Computed values

* Ag2 Au4 Ba1 Sr1 Zn4 [C2/m], at 6 GPa: GGA-PBEsol volume 19.2 Å³/atom
* Mo1 S6 Ta1 V2 [R3], at 5 GPa: GGA-PBEsol volume 15.5 Å³/atom
* Au1 Ge1 [P63/mmc]: r²SCAN volume 19.6 Å³/atom
* H1 N1 Zr1 [F-43m]: HSE volume 10.3 Å³/atom